DFT results

trigonal barium disilicide(10-11) surface in P-3m1, film thickness 11.6 Å
functional: PBEsol
E_vac − EF: 3.21 eV

β-PtO2 in Pnnm, (100) surface, 8.9 Å film
functional: r2SCAN
E_vac − EF: 6.86 eV

Co3PdNi2 in P3m1, (11-20) surface, 5.1 Å film
functional: HSE06
E_vac − EF: 4.22 eV

InCa2(010) surface in Pnma, film thickness 8.0 Å
functional: r2SCAN
E_vac − EF: 3.25 eV

IrZrSi, (100) film, ca. 13 Å thick
functional: r2SCAN
E_vac − EF: 4.84 eV

Ir5Sc6Mg(001) surface in Immm, film thickness 20.6 Å
functional: r2SCAN
E_vac − EF: 3.74 eV

PbYb(110) surface in P4/mmm, film thickness 10.0 Å
functional: MVS
E_vac − EF: 3.05 eV

RhCu4Zn5 in P4/mmm, (101) surface, 8.7 Å film
functional: HSEsol
E_vac − EF: 4.32 eV

Sn3GaSc2(001) surface in I41/amd, film thickness 15.1 Å
functional: r²SCAN+D3(BJ)
E_vac − EF: 4.11 eV

MoTa(100) surface in P4/nmm, film thickness 8.0 Å
functional: HSE12s
E_vac − EF: 3.78 eV

Ag2Ca3(100) surface in P4/mbm, film thickness 16.0 Å
functional: PBEsol
E_vac − EF: 2.97 eV

AlZn2Y2, (100) film, ~10 Å thick, indexed on the ordered crystal's axes
functional: HSE06
E_vac − EF: 2.98 eV

Sc2Ti2Sn2N in I4/mmm, (001) surface, 14.7 Å film
functional: PBEsol
E_vac − EF: 3.63 eV

ZnNiCoZr(110) surface in F-43m, film thickness 4.2 Å
functional: r²SCAN+rVV10
E_vac − EF: 3.79 eV

Zr3Au in P4/mmm, (110) surface, 9.0 Å film
functional: HISS+SOC
E_vac − EF: 3.86 eV

Sc2Ni2In, (100) film, about 7 Å thick (on the ordered crystal's own axes)
functional: PBEsol
E_vac − EF: 3.44 eV

Nb3Br8 (triniobium octabromide), neutral bromine monovacancy (site 2 of 4) in a sheet, supercell of 33 atoms
functional: rev-vdW-DF2
remark: doubtful
E_vac − EF: 4.59 eV

Al2AuZr(010) surface in Cmcm, film thickness 15.3 Å
functional: PBEsol
E_vac − EF: 3.81 eV

Sn4Co(100) surface in P4/nbm, film thickness 6.2 Å
functional: r²SCAN+rVV10
E_vac − EF: 4.51 eV

PdLa2O2(101) surface in I4/mmm, film thickness 11.3 Å
functional: PBEsol
E_vac − EF: 2.11 eV

PtLuP(11-20) surface in P-6m2, film thickness 8.1 Å
functional: r2SCAN
E_vac − EF: 4.09 eV

Co2Ru3(10-10) surface in P-3m1, film thickness 9.1 Å
functional: r2SCAN
remark: doubtful
E_vac − EF: 4.75 eV

CuScY, (110) film, film thickness ~12 Å, plane indexed on the ordered lattice, Zn replacing the outermost Cu atoms
functional: r2SCAN
E_vac − EF: 3.39 eV

MnTiSb(010) surface in Pnma, film thickness 3.8 Å
functional: PBEsol
remark: doubtful
E_vac − EF: 4.24 eV